Simulation summary

Calculations on V2Pd4Au3 (#12) with r2SCAN meta-GGA yield an elastic modulus c11 of 278 GPa, an elastic modulus c12 of 107 GPa, an elastic modulus c13 of 128 GPa, an elastic modulus c22 of 234 GPa, an elastic modulus c23 of 131 GPa and an elastic modulus c33 of 230 GPa.